DFT results

We ran transition-state theory on RPBE//r2SCAN+rVV10 on the reaction SiHCl3(g) → SiHCl2* + Cl* (dissociative adsorption) at neighbouring atoms of two dimers in one row (bare Ge and bare Ge) on otherwise H-passivated Si(001)-2×1 surface (2.36 nm² surface cell) (remark: r2SCAN+rVV10 missed its lab check on barriers) and found that its log10 r (r in s⁻¹ per free site), from the gas phase at 1 Torr and 400 °C is -3.3, its log10 r (r in s⁻¹ per free site), from the gas phase at 1 Torr and 600 °C is -2.2, its log10 r (r in s⁻¹ per free site), from the gas phase at 1 Torr and 800 °C is -1.4 and its log10 r (r in s⁻¹ per free site), from the gas phase at 1 Torr and 1000 °C is -0.9. When a Zn atom (bonded to 4 O; 3.12 Å from the defect) at interstitial H (charge -1; as H on metal; nearest metals Zn at 1.8 Å, In at 1.9 Å, In at 2.8 Å, Zn at 3.1 Å and Ga at 3.3 Å) in amorphous In-Ga-Zn oxide (In:Ga:Zn = 3:1:2) is calculated with LAK on r2SCAN geometries (remark: such values missed their lab check; a learned potential made the glass; usually not the lowest form at this charge), the zinc-67 quadrupolar coupling C_Q is -15.8 MHz. When W<sub>i</sub> migration in Nb<sub>2</sub>N (niobium subnitride) (space group P-31m) is calculated with PBEsol on r2SCAN geometries (remark: not checked against measurements; a lower, disordered structure isn't counted; a lower path may be missing), the migration barrier within the (001) plane is 1.13 eV, the upper bound on the 3D migration barrier is 1.29 eV and the formation energy of the highest transition state for W migration, referenced to bulk W is 8.82 eV. When AuSb2 (space group Pa-3) (r2SCAN structure) is calculated with r2SCAN+SOC + Boltzmann transport with a constant relaxation time (remark: the same calculation in r2SCAN missed its lab check on Hall coefficients for a constant mean free path), the low-field Hall coefficient R<sub>0</sub> at T = 295 K is -3.35 ×10⁻¹⁰ m³/C. When SiH3N(C(CH3)(NCH3))(CH3) adsorbed on Sc/Si-terminated ScSi(010) (axes c < a < b) is calculated with rev-vdW-DF2, the change in zero-point vibrational energy (ZPVE) upon adsorption is -0.03 eV, the adsorbate net charge from Bader charge analysis is -1.18 e, the ΔΦ upon adsorption (1 adsorbate per 1.16 nm²) is 0.09 eV and the harmonic ν<sub>max</sub> of the adsorbate is 3065 cm^-1. When Al (aluminium) (space group Fm-3m) ((111)[11-2] shear superimposed on a constant hydrostatic tensile stress of 2 GPa, other stress components relaxed, stress and strain relative to the hydrostatic state) is calculated with PBEsol (remark: past the first instability in r2SCAN), the τ<sub>true</sub> at shear strain γ = 17.5% is 2.93 GPa, the τ<sub>true</sub> at shear strain γ = 19.6% is 2.99 GPa, the τ<sub>true</sub> at shear strain γ = 21% is 2.95 GPa, the τ<sub>true</sub> at shear strain γ = 22.8% is 2.86 GPa and the τ<sub>true</sub> at shear strain γ = 24.5% is 2.70 GPa. We ran harmonic transition-state theory on RPBE//rev-vdW-DF2 on the reaction cyclo[C(CHC)CHCHCHCH]* → CHCHCHCHCCHC* on Ru(10-11) and found that its log10 k<sub>f</sub>(200 °C) in s⁻¹ is 4.0, its log10 k<sub>f</sub>(300 °C) in s⁻¹ is 5.5, its log10 k<sub>f</sub>(400 °C) in s⁻¹ is 6.6 and its log10 k<sub>r</sub> (s⁻¹) for the reverse reaction at 300 °C is 7.0. We ran optB88-vdW//rev-vdW-DF2 on an adlayer of OH on Si-terminated Mo5Si3(110) (1.01 nm² cell) (remark: not checked against measurements) and found that its average formation energy per adsorbed species at 1.0 per square nanometre, relative to H<sub>2</sub>O and H<sub>2</sub> in the gas phase is -1.07 eV, its average formation energy per adsorbed species at 4.0 per square nanometre, relative to H<sub>2</sub>O and H<sub>2</sub> in the gas phase is -1.00 eV, its average formation energy per adsorbed species at 6.0 per square nanometre, relative to H<sub>2</sub>O and H<sub>2</sub> in the gas phase is -0.98 eV, its average formation energy per adsorbed species at 8.0 per square nanometre, relative to H<sub>2</sub>O and H<sub>2</sub> in the gas phase is -0.97 eV, its average formation energy per adsorbed species at 9.9 per square nanometre, relative to H<sub>2</sub>O and H<sub>2</sub> in the gas phase is -0.98 eV and its average formation energy per adsorbed species at 11.9 per square nanometre, relative to H<sub>2</sub>O and H<sub>2</sub> in the gas phase is -0.95 eV. When the etch step (*O)3Si(OH) + HF(g) → (*O)2SiF(OH) + *OH (HF breaking the Si-O back bond) on α-cristobalite SiO2(101) with 4.9 single silanols per nm² (1.63 nm² cell) is calculated with HSE06-D3(BJ)//r2SCAN+rVV10 (remark: r2SCAN+rVV10 missed its lab check on barriers; a higher saddle may lie on the way), the reaction barrier with respect to the adsorbed reactant is 1.43 eV, the transition-state energy relative to the separated reactants is 0.76 eV and the activation barrier in the reverse direction is 0.58 eV. We ran HSE06 on Sb on Al's site in InAl7N8 (space group Cm) (an ordered alloy, on the 2a site with 4 N neighbours at a mean 1.91 Å) and found that its distance between Sb and its nearest neighbor N in the +2 charge state is 1.97 angstrom, its off-center displacement of Sb (charge state +2) is 0.01 angstrom, its distance between Sb and its nearest neighbor N in the +1 charge state is 2.03 angstrom, its off-center displacement of Sb (charge state +1) is 0.13 angstrom, its distance between Sb and its nearest neighbor N in the 0 charge state is 2.07 angstrom and its off-center displacement of Sb (charge state 0) is 0.13 angstrom. We ran a collision-limit estimate on ωB97M(2)//PBE0-D3(BJ) on the gas-phase reaction WO2(NEtMe)2 → WO2(NEtMe) + NEtMe (remark: not checked against measurements) and found that its log10(k∞,max/s⁻¹) at 200 °C is -20.7, its log10(k∞,max/s⁻¹) at 300 °C is -13.6 and its log10(k∞,max/s⁻¹) at 400 °C is -8.5. When CCHCHC(C)CC_ads on iridium (211) is calculated with optB88-vdW//rev-vdW-DF2 (remark: the same calculation in rev-vdW-DF2 missed its lab check), the E<sub>form</sub> using CH<sub>4</sub> gas and H<sub>2</sub> gas as references is 8.08 eV. When EtSH adsorbed on Si(111), with one CH3 on each top Si atom (0.87 intact molecules per nm²) is calculated with r2SCAN+rVV10, the Q<sub>Bader</sub>(adsorbate), net is 0.00 e and the adsorption-induced vacuum level shift is 0.18 eV. When the conversion of adsorbed RhCl<sub>2</sub> and adsorbed hydrogen into adsorbed RhCl and adsorbed HCl on Al/Rh-terminated RhAl(110) is calculated with r2SCAN+rVV10//rev-vdW-DF2 (remark: the same calculation in rev-vdW-DF2 missed its lab check; only an estimate, as no saddle converged; the top lies below the separated reactants or products), the transition-state energy relative to the separately adsorbed reactants is 1.90 eV. When zinc blende GaN co-doped with 25% Mg and 12.5% Nb on the cation sites (fully relaxed, single Ga<sub>30</sub>Mg<sub>12</sub>Nb<sub>6</sub>N<sub>48</sub> SQS) is calculated with PBEsol (remark: not checked against measurements), the unit-cell parameter a is 4.593 angstrom. We ran LAK + Boltzmann transport with a constant relaxation time on intermetallic LaIr<sub>2</sub> (space group Fd-3m) (r2SCAN-relaxed structure) (remark: the same calculation in r2SCAN missed its lab check on Hall coefficients for a constant mean free path) and found that its low-field Hall coefficient R<sub>0</sub> at T = 295 K is -11.3 ×10⁻¹⁰ m³/C. When the reaction HCOOH* → HCO* + OH* on Mo(110) precovered with 1.7 PhEt per nm² (1.75 nm² cell, PhEt: ethylbenzene) is calculated with harmonic transition-state theory on r2SCAN+rVV10//rev-vdW-DF2 (remark: the same calculation in rev-vdW-DF2 missed its lab check on clean surfaces' barriers; the search may have missed a lower arrangement of the layer), the log10 k<sub>f</sub>(200 °C) in s⁻¹ is 9.6, the log10 k<sub>f</sub>(300 °C) in s⁻¹ is 10.3, the log10 k<sub>f</sub>(400 °C) in s⁻¹ is 10.8 and the log10(k<sub>rev</sub>/s⁻¹) at 300 °C, per site at unit coverages is -3.5. When the band of the O-H stretch of OH bonded to Zn (4 modes per cell) on hydroxylated wurtzite ZnO(10-10), with 3.0 terminal OH, 3.0 bridging OH and 3.0 H2O per nm² (1.3 nm² cell) is calculated with PBEsol (remark: such values missed their lab check in r2SCAN+rVV10), the mean harmonic wavenumber weighted by IR intensity is 3711 cm^-1. When the product complex (PC) for the ligand exchange MoOF<sub>4</sub>(g) + SiH(CH<sub>3</sub>)<sub>3</sub>(g) → MoH(O)F<sub>3</sub>(g) + SiF(CH<sub>3</sub>)<sub>3</sub>(g) (multiplicity: singlet) is calculated with ωB97X-D3(BJ), the molar entropy at 298 K and 1 bar referenced to the isolated reactants is -140.2 J/(mol K) and the sum of Hirshfeld atomic charges Σq over the fragment from reactant 1 is -0.18 e. When an O atom (neighbours Ga at 1.84 Å (which has 4 O), Zn at 1.91 Å (4 O), Zn at 1.99 Å (5 O); 2.96 Å from the defect) at an O vacancy holding one H (charge 0; as H on metal; the missing O was bonded to 3 Ga; nearest metals Ga at 1.5 Å, Ga at 2.0 Å, Ga at 2.7 Å, Zn at 2.8 Å and Zn at 3.4 Å) in a-Ga-Zn-O (cation ratio Ga:Zn = 2:1) is calculated with HSE06 on r2SCAN geometries (remark: not checked against measurements; a learned potential made the glass; this form is never the stable one in HSE06), the oxygen-17 isotropic hyperfine coupling (HFC) is -62.7 MHz, the smallest-magnitude ¹⁷O A-tensor principal component is -46.6 MHz, the principal value of A(¹⁷O) with the second-largest magnitude is -46.9 MHz and the ¹⁷O hyperfine principal value (largest in magnitude) is -94.5 MHz. We ran ωB97M-V//ωB97X-D3(BJ) on Al(OAc)<sub>3</sub> → Al(OAc)<sub>2</sub> + OAc (gas phase) (remark: not checked against measurements) and found that its BDE at 0 K is 6.20 eV. When the reaction [Ru(H<sub>2</sub>O)<sub>6</sub>]²⁺ + C<sub>3</sub>H<sub>3</sub>N<sub>2</sub>⁻ ⇌ [Ru(C<sub>3</sub>H<sub>4</sub>N<sub>2</sub>)(OH)(H<sub>2</sub>O)<sub>4</sub>]⁺ + H<sub>2</sub>O in aqueous solution (ligand, in any protonation state: pyrazole) is calculated with ωB97M-V/SMD//B3LYP-D4 with 12 explicit outer waters plus a DLPNO-CCSD(T) correction found without them (remark: the same calculation in ωB97M-V/SMD missed its lab check; the method's mean absolute error on like measurements is 2.3 log units; a structure keeps a stray imaginary mode), the log K for binding at 25 °C is 14.5. We ran r2SCAN-D4/SMD//B3LYP-D4 with no outer waters on the aqueous conversion of [La(H2PO4)(H2O)8]²⁺ (tricapped trigonal prismatic, singlet, ligand bound by 1 phosphoryl O, protonated at phosphoryl O ×2) to [La(H2PO4)(H2O)8]²⁺ (tricapped trigonal prismatic, singlet, ligand bound by 1 phosphoryl OH, protonated at coordinated phosphoryl O and phosphoryl O) (ligand, in any protonation state: phosphate) (remark: not checked against measurements) and found that its standard-state Gibbs free energy change (25 °C) is 13.4 kJ mol⁻¹. We ran r2SCAN ΔSCF on r2SCAN+rVV10 geometries on an N atom (in C6H18HfN3O3; bonded to 2 C and Hf) of the adsorbed product of the step O-Hf(NMe2)3* + O3 → O-Hf(NMe2)2(NMeCH2-OOOH)* (earlier: Hf(NMe2)4 binds at O-H and loses NMe2 as HNMe2) on hydroxyl-covered monoclinic HfO<sub>2</sub>(-111) with OH densities of 2.3 nm⁻² (terminal) and 2.3 nm⁻² (bridging) (θ = 0.76 nm⁻²) (remark: not checked against measurements; the product may have lower forms) and found that its N 1s core-level shift with respect to N bound to 2 C and Hf in gas-phase Hf(NMe2)4 is -0.60 eV, its N 1s BE shift due to initial-state effects, relative to N with bonds to 2 C and Hf in Hf(NMe2)4 vapor is 0.33 eV and its screening contribution ΔE<sub>scr</sub> to the N 1s XPS shift from N with 2 C and one Hf as nearest neighbours in Hf(NMe2)4 vapour is -0.93 eV.